Within HSE06 hybrid DFT, Mn substituting for Mo in ZrMoZn4 (F-43m) (1 in 4) (remark: doubtful) is found to have a net spin magnetization integrated over the cell of 4.524 μ_B.
B substituting for Ge in ZnAl2GeN4 (I-42m) (1 in 5) was studied in DFT (PBEsol), where its net spin magnetization integrated over the cell equals 1 μ_B and its maximum atom-resolved spin moment equals 0.096 μ_B.
Within DFT (PBEsol), a tin atom occupying an indium lattice site in CsPbInCl6 (P312) (16.7% Sn) is found to have a net spin magnetization integrated over the cell of 1 μ_B and a maximum atom-resolved spin moment of 0.283 μ_B.
A gallium atom occupying an arsenic lattice site in Ba3Ca3As2P4 (P-62m) (1 in 6) was studied in DFT (PBEsol), where its net spin magnetization integrated over the cell equals 2 μ_B and its maximum atom-resolved spin moment equals 0.343 μ_B.
Within PBEsol+SOC, a germanium atom occupying a tungsten lattice site in ZnWO4 (P2/c) (1 in 4) is found to have a net spin magnetization integrated over the cell of 1.999 μ_B, a maximum atom-resolved spin moment of 0.537 μ_B and a maximum absolute site-resolved orbital moment m_orb of 0.006 μ_B.
A neutral interstitial copper atom in GaAl4Sb5 (I-4) (30-atom cell) was studied in DFT (PBEsol) (remark: doubtful), where its net spin magnetization integrated over the cell equals 0.115 μ_B and its maximum atom-resolved spin moment equals 0.016 μ_B.
Within revTPSS, a selenium atom occupying a bromine lattice site in RbBrCl2 (P63/mmc) (1 in 8) is found to have a net spin magnetization integrated over the cell of 1 μ_B and a maximum atom-resolved spin moment of 0.486 μ_B.
Within DFT (PBEsol), a copper atom occupying a tin lattice site in perovskite BaSnO3 (1 in 7) is found to have a net spin magnetization integrated over the cell of 1 μ_B and a maximum atom-resolved spin moment of 0.454 μ_B.
F substituting for O in CaWO4 (I41/amd) (1 in 24) was studied in r2SCAN meta-GGA, where its net spin magnetization integrated over the cell equals 1 μ_B.
Within HSE06 hybrid DFT, a germanium atom occupying a cobalt lattice site in CuCoGaO4 (Imma) (1 in 4) (remark: not the ground state) is found to have a net spin magnetization integrated over the cell of 15 μ_B and a maximum atom-resolved spin moment of 3.017 μ_B.
A neutral Te vacancy (site 1 of 4) in RbSc5Te8 (C2/m) (28-atom cell) was studied in r2SCAN meta-GGA (remark: doubtful: the moment doesn't fit the electron count, so bands are partly filled on this k-mesh), where its net spin magnetization integrated over the cell equals 1.332 μ_B and its maximum atom-resolved spin moment equals 0.194 μ_B.
A neutral gallium-on-arsenic antisite defect (site 7 of 8) in GaAl3As4 (P3m1) (64-atom cell) was studied in HISS (remark: doubtful), where its net spin magnetization integrated over the cell equals 0.500 μ_B and its maximum atom-resolved spin moment equals 0.098 μ_B.